Simulation summary

We ran r²SCAN on Sc8RuZn2 (C2/m) and found that its 11 component of the elastic stiffness tensor in Voigt notation is 117 GPa, its 12 component of the elastic stiffness tensor in Voigt notation is 50.9 GPa, its 13 component of the elastic stiffness tensor in Voigt notation is 57.0 GPa, its 22 component of the elastic stiffness tensor in Voigt notation is 115 GPa, its 23 component of the elastic stiffness tensor in Voigt notation is 50.3 GPa and its 33 component of the elastic stiffness tensor in Voigt notation is 115 GPa.

We ran r²SCAN on Cu2Au4ZnIn (R-3m) and found that its 11 component of the elastic stiffness tensor in Voigt notation is 189 GPa, its 12 component of the elastic stiffness tensor in Voigt notation is 123 GPa, its 13 component of the elastic stiffness tensor in Voigt notation is 106 GPa, its 33 component of the elastic stiffness tensor in Voigt notation is 174 GPa, its 44 component of the elastic stiffness tensor in Voigt notation is 15.3 GPa and its 14 component of the elastic stiffness tensor in Voigt notation is -23.2 GPa.

We ran r²SCAN on Zr3TiIn2 (Cmmm) and found that its 44 component of the elastic stiffness tensor in Voigt notation is 69.2 GPa, its 55 component of the elastic stiffness tensor in Voigt notation is 82.3 GPa and its 66 component of the elastic stiffness tensor in Voigt notation is 55.2 GPa.

We ran r²SCAN on Fe5Ga3 (Cmmm) and found that its 11 component of the elastic stiffness tensor in Voigt notation is 206 GPa, its 12 component of the elastic stiffness tensor in Voigt notation is 81.9 GPa, its 13 component of the elastic stiffness tensor in Voigt notation is 142 GPa, its 22 component of the elastic stiffness tensor in Voigt notation is 211 GPa, its 23 component of the elastic stiffness tensor in Voigt notation is 137 GPa and its 33 component of the elastic stiffness tensor in Voigt notation is 158 GPa.

When LaPdSi2 (Cmcm) is calculated with r²SCAN, the 44 component of the elastic stiffness tensor in Voigt notation is 67.1 GPa, the 55 component of the elastic stiffness tensor in Voigt notation is 50.1 GPa and the 66 component of the elastic stiffness tensor in Voigt notation is 64.1 GPa.

We ran r²SCAN on TaNb6Pt (Amm2) and found that its 11 component of the elastic stiffness tensor in Voigt notation is 291 GPa, its 12 component of the elastic stiffness tensor in Voigt notation is 175 GPa, its 13 component of the elastic stiffness tensor in Voigt notation is 141 GPa, its 22 component of the elastic stiffness tensor in Voigt notation is 275 GPa, its 23 component of the elastic stiffness tensor in Voigt notation is 138 GPa and its 33 component of the elastic stiffness tensor in Voigt notation is 313 GPa.

We ran r²SCAN+U+rVV10 on FeTeCl7 (P1) and found that its 44 component of the elastic stiffness tensor in Voigt notation is 6.2 GPa, its 55 component of the elastic stiffness tensor in Voigt notation is 6.1 GPa, its 66 component of the elastic stiffness tensor in Voigt notation is 7.3 GPa, its 14 component of the elastic stiffness tensor in Voigt notation is 0.3 GPa, its 15 component of the elastic stiffness tensor in Voigt notation is -0.9 GPa and its 16 component of the elastic stiffness tensor in Voigt notation is 0.6 GPa.

When Zr5S4 (I4/m) is calculated with r²SCAN, the 11 component of the elastic stiffness tensor in Voigt notation is 113 GPa, the 12 component of the elastic stiffness tensor in Voigt notation is 97.0 GPa, the 13 component of the elastic stiffness tensor in Voigt notation is 65.9 GPa, the 33 component of the elastic stiffness tensor in Voigt notation is 174 GPa, the 44 component of the elastic stiffness tensor in Voigt notation is 56.1 GPa and the 66 component of the elastic stiffness tensor in Voigt notation is 32.4 GPa.

We ran r²SCAN+rVV10 on C12H19NNiSi (P-1) and found that its 44 component of the elastic stiffness tensor in Voigt notation is 5.9 GPa, its 55 component of the elastic stiffness tensor in Voigt notation is 7.9 GPa, its 66 component of the elastic stiffness tensor in Voigt notation is 8.2 GPa, its 14 component of the elastic stiffness tensor in Voigt notation is -1.6 GPa, its 15 component of the elastic stiffness tensor in Voigt notation is 1.4 GPa and its 16 component of the elastic stiffness tensor in Voigt notation is -2.2 GPa.

When VAu5 (Cmmm) is calculated with r²SCAN, the 11 component of the elastic stiffness tensor in Voigt notation is 178 GPa, the 12 component of the elastic stiffness tensor in Voigt notation is 126 GPa, the 13 component of the elastic stiffness tensor in Voigt notation is 130 GPa, the 22 component of the elastic stiffness tensor in Voigt notation is 175 GPa, the 23 component of the elastic stiffness tensor in Voigt notation is 142 GPa and the 33 component of the elastic stiffness tensor in Voigt notation is 174 GPa.

When La4PtAg3 (P4/mmm) is calculated with r²SCAN, the 11 component of the elastic stiffness tensor in Voigt notation is 85.3 GPa, the 12 component of the elastic stiffness tensor in Voigt notation is 48.0 GPa, the 13 component of the elastic stiffness tensor in Voigt notation is 50.9 GPa, the 33 component of the elastic stiffness tensor in Voigt notation is 82.9 GPa, the 44 component of the elastic stiffness tensor in Voigt notation is 13.6 GPa and the 66 component of the elastic stiffness tensor in Voigt notation is 19.0 GPa.

When Ni5GeSe2 (I4/mmm) is calculated with r²SCAN+rVV10, the 11 component of the elastic stiffness tensor in Voigt notation is 176 GPa, the 12 component of the elastic stiffness tensor in Voigt notation is 42.2 GPa, the 13 component of the elastic stiffness tensor in Voigt notation is 30.3 GPa, the 33 component of the elastic stiffness tensor in Voigt notation is 66.6 GPa, the 44 component of the elastic stiffness tensor in Voigt notation is 31.8 GPa and the 66 component of the elastic stiffness tensor in Voigt notation is 73.0 GPa.

When PtSnS (Pca2_1) is calculated with r²SCAN, the 44 component of the elastic stiffness tensor in Voigt notation is 57.4 GPa, the 55 component of the elastic stiffness tensor in Voigt notation is 56.0 GPa and the 66 component of the elastic stiffness tensor in Voigt notation is 58.6 GPa.

We ran r²SCAN+rVV10 on MnHfSe3 (Ama2) (remark: elastically unstable) and found that its 11 component of the elastic stiffness tensor in Voigt notation is 98.2 GPa, its 12 component of the elastic stiffness tensor in Voigt notation is 13.6 GPa, its 13 component of the elastic stiffness tensor in Voigt notation is 30.7 GPa, its 22 component of the elastic stiffness tensor in Voigt notation is 39.0 GPa, its 23 component of the elastic stiffness tensor in Voigt notation is 10.5 GPa and its 33 component of the elastic stiffness tensor in Voigt notation is 83.4 GPa.

We ran r²SCAN on La2Ni2Zn3Al (Cm) and found that its 44 component of the elastic stiffness tensor in Voigt notation is 67.1 GPa, its 55 component of the elastic stiffness tensor in Voigt notation is 37.2 GPa, its 66 component of the elastic stiffness tensor in Voigt notation is 25.0 GPa, its 15 component of the elastic stiffness tensor in Voigt notation is -1.0 GPa, its 25 component of the elastic stiffness tensor in Voigt notation is -0.8 GPa and its 35 component of the elastic stiffness tensor in Voigt notation is -2.6 GPa.

When Y6Sb3As2Se (C2/m) is calculated with r²SCAN+rVV10, the 44 component of the elastic stiffness tensor in Voigt notation is 75.1 GPa, the 55 component of the elastic stiffness tensor in Voigt notation is 41.0 GPa, the 66 component of the elastic stiffness tensor in Voigt notation is 39.0 GPa, the 15 component of the elastic stiffness tensor in Voigt notation is 16.1 GPa, the 25 component of the elastic stiffness tensor in Voigt notation is -9.8 GPa and the 35 component of the elastic stiffness tensor in Voigt notation is -8.3 GPa.

We ran r²SCAN on Ti4Fe5Ga (P4/mmm) and found that its 11 component of the elastic stiffness tensor in Voigt notation is 367 GPa, its 12 component of the elastic stiffness tensor in Voigt notation is 78.4 GPa, its 13 component of the elastic stiffness tensor in Voigt notation is 81.8 GPa, its 33 component of the elastic stiffness tensor in Voigt notation is 365 GPa, its 44 component of the elastic stiffness tensor in Voigt notation is 92.0 GPa and its 66 component of the elastic stiffness tensor in Voigt notation is 105 GPa.

When AgTe5 (Cmcm) is calculated with r²SCAN+rVV10, the 44 component of the elastic stiffness tensor in Voigt notation is 9.8 GPa, the 55 component of the elastic stiffness tensor in Voigt notation is 9.0 GPa and the 66 component of the elastic stiffness tensor in Voigt notation is 9.0 GPa.

We ran r²SCAN on Y4Pd2InGe4 (C2/m) and found that its 46 component of the elastic stiffness tensor in Voigt notation is 8.6 GPa.

We ran r²SCAN+U on Cu3Mn2O8 (P-1) and found that its 24 component of the elastic stiffness tensor in Voigt notation is 14.7 GPa, its 25 component of the elastic stiffness tensor in Voigt notation is 10.6 GPa, its 26 component of the elastic stiffness tensor in Voigt notation is -17.8 GPa, its 34 component of the elastic stiffness tensor in Voigt notation is 21.0 GPa, its 35 component of the elastic stiffness tensor in Voigt notation is 32.0 GPa and its 36 component of the elastic stiffness tensor in Voigt notation is -9.5 GPa.

When HfFePd6 (P4/mmm) is calculated with r²SCAN, the 11 component of the elastic stiffness tensor in Voigt notation is 256 GPa, the 12 component of the elastic stiffness tensor in Voigt notation is 155 GPa, the 13 component of the elastic stiffness tensor in Voigt notation is 156 GPa, the 33 component of the elastic stiffness tensor in Voigt notation is 253 GPa, the 44 component of the elastic stiffness tensor in Voigt notation is 108 GPa and the 66 component of the elastic stiffness tensor in Voigt notation is 105 GPa.

We ran r²SCAN+U on angelellite (Fe4O3(AsO4)2) and found that its 11 component of the elastic stiffness tensor in Voigt notation is 224 GPa, its 12 component of the elastic stiffness tensor in Voigt notation is 92.9 GPa, its 13 component of the elastic stiffness tensor in Voigt notation is 85.7 GPa, its 22 component of the elastic stiffness tensor in Voigt notation is 275 GPa, its 23 component of the elastic stiffness tensor in Voigt notation is 81.5 GPa and its 33 component of the elastic stiffness tensor in Voigt notation is 192 GPa.

We ran r²SCAN+rVV10 on VSbS4 (C2/m) and found that its 46 component of the elastic stiffness tensor in Voigt notation is -18.4 GPa.

We ran r²SCAN+rVV10 on HgCN2 (P2_1/c) and found that its 44 component of the elastic stiffness tensor in Voigt notation is 7.6 GPa, its 55 component of the elastic stiffness tensor in Voigt notation is 6.1 GPa, its 66 component of the elastic stiffness tensor in Voigt notation is 23.3 GPa, its 15 component of the elastic stiffness tensor in Voigt notation is 13.8 GPa, its 25 component of the elastic stiffness tensor in Voigt notation is 5.7 GPa and its 35 component of the elastic stiffness tensor in Voigt notation is 0.4 GPa.